Computed values

Task: estimate the HSE06 on r²SCAN+rVV10 geometries result for a free-standing (001) film of 6 cation layers cut from tetragonal (P42/nmc) HfO2 (indexed on a 3.6 × 3.6 × 5.2 Å cell, with 1 H2O taken up on each face per 25 Å² cell) (remark: the same calculation in r2SCAN+rVV10 missed its lab check; the film left that phase as it relaxed, and what it became depends on the search).
Answer: [E(slab + n H₂O) − E(bare slab) − n E(H₂O)]/n -1.945 eV

Task: estimate the PBEsol on r²SCAN+rVV10 geometries result for a free-standing (011) slab of polar orthorhombic (Pca21) Hf₀.₅Zr₀.₅O₂ with 12 cation layers (spontaneous polarization along c, Hf and Zr on alternating atomic planes, 1 F⁻ per 37 Å² added at the positive surface with an equal number of O exchanged for F at the negative one) (remark: not checked against measurements; rough, as the bare film leaves this phase).
Answer: formation energy per surface charge pair from the bare film and HF, with H₂O as byproduct (negative values are favorable) -2.243 eV

Q: What does LDA on r²SCAN+rVV10 geometries give for the 3-cation-layer free-standing (0001) slab of hexagonal wurtzite AlN (P63mc) (2×2 cell, with 1 × (N³⁻ added on the positive face and N³⁻ taken off on the negative face) per 33 Å² cell) (remark: not checked against measurements; unsure, as the film's gap is nearly or fully closed in r2SCAN+rVV10; rough, as the bare film leaves this phase)?
A: The reaction energy ΔE_r for placing charges on the bare slab's two surfaces (per pair, exothermic if negative) is 6.167 eV.

Q: What does LDA on r²SCAN+rVV10 geometries give for a free-standing (001) slab of polar orthorhombic (Pca21) ZrO₂ with 12 cation layers (spontaneous polarization along c, positive termination takes up 1 OH⁻ and negative termination 1 H⁺, both per 27 Å²) (remark: not checked against measurements; rough, as the bare film leaves this phase)?
A: The E_ads per charge pair put on the faces of the bare film by taking up H₂O (negative if favourable) is -1.264 eV.

Task: estimate the r²SCAN+rVV10 result for a free-standing (0001) film of 4 cation layers cut from wurtzite (P63mc) ZnO (2×2 cell, with 2 × (F⁻ added on the positive face and H⁺ added on the negative face) per 36 Å² cell) (remark: not checked against measurements; rough, as the bare film leaves this phase).
Answer: E_ads per charge pair put on the faces of the bare film by taking up HF (negative if favourable) -2.156 eV

Q: What does r²SCAN on r²SCAN+rVV10 geometries give for a free-standing (0001) film of 4 cation layers cut from hexagonal (P-3m1) La2O3 (orientation referred to a 3.9 Å × 3.9 Å × 6.1 Å cell, 2×2 periodic cell, after adsorption of 7 H₂O per 53 Å² on each face) (remark: the same calculation in r2SCAN+rVV10 missed its lab check; the film left that phase as it relaxed, and what it became depends on the search; the phase may yet survive in DFT)?
A: The [E(slab + n H₂O) − E(bare slab) − n E(H₂O)]/n is -1.068 eV.